r2SCAN with HSE06's shift gives amorphous 51.8In2O3–26.8Ga2O3–21.4SnO2 (mol%) (remark: a learned potential made the glass) an optical constant n at 633 nm of 2.064.

r2SCAN with HSE06's shift gives amorphous 66ZnO–26SiO2–8WO3 (mol%) (remark: a learned potential made the glass) an optical constant n at 633 nm of 1.798.